Calculated properties

Within DFT (r2SCAN), an In atom (bonded to 5 O; 3.41 Å from the defect) at an O vacancy (charge 0; the missing O was bonded to 2 In and 1 Ga; nearest metals In at 1.9 Å, In at 2.1 Å, Ga at 2.1 Å, In at 3.4 Å and In at 3.5 Å) in a-In-Ga-O (cation ratio In:Ga = 3:1) (remark: not checked against measurements; a learned potential made the glass; it may ionize in a larger cell; with the core hole its sign may differ) is found to have an initial-state In 1s binding energy relative to the average for indium in the defect-free film of 0.10 eV and an initial-state In 1s core-level binding energy shift relative to the same atom in the defect-free structure of 0.05 eV.